Computed values

Calculations on a surface Rh atom (bonded to 9 Rh, and to Al of the adsorbate; level with the adsorbate-free surface's top heavy atom) beside reacted AlMe2Cl (split into CH3AlCl (on Rh) and CH3 (on Rh)) on adsorbate-free Rh (111) facet (coverage 1.01 per nm²) with r2SCAN on r2SCAN+rVV10 geometries (remark: other products may be lower) yield a ground-state QTAIM charge of Rh of -0.54 e and a final-state partial charge on Rh from Bader analysis, including the charge of the core hole of -0.57 e.